First-principles data

Formula	Symmetry	Method	Anisotropy field in r2SCAN [T]	Magnetic hardness κ in r2SCAN	Bound on the energy product in r2SCAN [kJ/m³]	Magnetisation μ0M in r2SCAN [T]
rhombohedral Y-Ni compound Y2Ni17	#166	DFT (r2SCAN)	2.3	1.58	40	0.45